Simulation summary

oxygen interstitial (O_i) in low-density amorphous InGaZnO4, density 5.53 g/cc, at a site where it rests at charge 0 as a peroxide ion, with O bonded to Ga at 1.86 Å, and O bonded to Zn at 2.12 Å, Zn at 2.14 Å, In at 2.22 Å; HSE06 (relaxed in HSE06) (remark: a learned potential made the glass; not checked against measurements, and a related check on crystals missed; one site in one model; the glass itself moved as HSE06 relaxed it); transition level below conduction band (0/-1): 0.10 eV; transition level below conduction band (-1/-2): 1.29 eV; transition level above valence band (0/-2): 2.08 eV; transition level above valence band (0/-1): 2.68 eV; transition level above valence band (-1/-2): 1.48 eV